octafluorocyclobutane adsorbed on fluorinated α-Al2O3(0001), with 15.3 bridging F per nm², coverage 0.73 per nm², intact
functional: r2SCAN+rVV10
deformation energy of the surface: 0.00 eV
deformation energy of the adsorbate: 0.00 eV
interaction energy of the deformed adsorbate and surface: -0.33 eV
nonlocal dispersion term of the adsorption energy: -0.25 eV

SiHCl3 on CH3-passivated amorphous SiO2 with 4.1 Si-bound CH3 groups per square nanometre, undissociated, 0.69 molecules/nm²
functional: r2SCAN+rVV10
remark: one small patch, and a learned potential made the glass
deformation energy of the surface: 0.02 eV
deformation energy of the adsorbate: 0.00 eV
interaction energy of the deformed adsorbate and surface: -0.46 eV
nonlocal dispersion term of the adsorption energy: -0.40 eV
zero-point energy change on adsorption: 0.02 eV
highest harmonic wavenumber of the adsorbate: 2301 cm-1

SiCl4 on Si(111) terminated by one Cl atom per surface Si atom, undissociated, 0.87 molecules/nm²
functional: r2SCAN+rVV10
deformation energy of the surface: 0.00 eV
deformation energy of the adsorbate: 0.00 eV
interaction energy of the deformed adsorbate and surface: -0.30 eV
nonlocal dispersion term of the adsorption energy: -0.23 eV
zero-point energy change on adsorption: 0.01 eV
highest harmonic wavenumber of the adsorbate: 615 cm-1

BMe3 adsorbed on hydroxylated monoclinic HfO2(-111), with 2.3 terminal OH and 2.3 bridging OH per nm², undissociated, 0.76 molecules/nm²
functional: r2SCAN+rVV10
deformation energy of the surface: 0.38 eV
deformation energy of the adsorbate: 0.90 eV
interaction energy of the deformed adsorbate and surface: -2.22 eV
nonlocal dispersion term of the adsorption energy: -0.35 eV